Computed values

amorphous In-Ga oxide (In:Ga = 1:5), O atom (bonded to 1 In and 3 Ga at 1.85 to 2.29 Å), defect-free, quenched sample 8 | DFT-r2SCAN (remark: such values missed their lab check; a learned potential made the glass; the sign means little, as η is near 1) | ¹⁷O C_Q 3.07 MHz | EFG tensor asymmetry 0.99